Computed values

Q: What does r2SCAN meta-GGA give for the (100) surface of NaSbF6 (space group No. 225)?
A: The IP is 10.4 eV.

Task: estimate the r2SCAN meta-GGA result for the (211) surface of Ga2O3 (space group No. 229).
Answer: IP 7.7 eV

Q: What does r2SCAN+rVV10 give for the (0001) surface of InSnTe (space group No. 166)?
A: The IP is 4.9 eV.

Task: estimate the r2SCAN meta-GGA result for the (12-1) surface of Cu4Ti3O8 (space group No. 10).
Answer: IP 4.1 eV

Q: What does r2SCAN meta-GGA give for the (111) surface of Na2CoAlO4 (space group No. 10) (no spin)?
A: The IP is 4.0 eV.

Q: What does r2SCAN+rVV10 give for the (110) surface of LiCuTe (space group F-43m)?
A: The IP is 4.2 eV.

Q: What does r2SCAN meta-GGA give for the (110) surface of LiAlSe2 (space group No. 122)?
A: The IP is 6.3 eV.

Task: estimate the r2SCAN meta-GGA result for the (0001) surface of Mn6O6TeF6 (space group R-3).
Answer: IP 5.8 eV

Task: estimate the r2SCAN meta-GGA result for the (01-12) surface of YRhW3O12 (space group No. 148).
Answer: IP 7.0 eV

Q: What does r2SCAN meta-GGA give for the (120) surface of KVO3 (space group Pbcm)?
A: The IP is 7.2 eV.

Q: What does r2SCAN+U give for the (010) surface of SrNiO2 (space group No. 63) (no spin)?
A: The IP is 3.1 eV.

Q: What does r2SCAN meta-GGA give for the (001) surface of CoFe4B12N12Se3S2 (space group No. 12)?
A: The IP is 5.0 eV.

Q: What does r2SCAN meta-GGA give for the (11-20) surface of Hg3Cd4Te6I2 (space group No. 156)?
A: The IP is 5.5 eV.

Task: estimate the r2SCAN+rVV10 result for the (0001) surface of Cu2ReCl6 (space group P-31c).
Answer: IP 6.0 eV

Q: What does r2SCAN+rVV10 give for the (010) surface of B3AsP2 (space group No. 44)?
A: The IP is 5.7 eV.

Task: estimate the r2SCAN meta-GGA result for the (001) surface of K2SrTc2O5F2 (space group No. 129).
Answer: IP 1.7 eV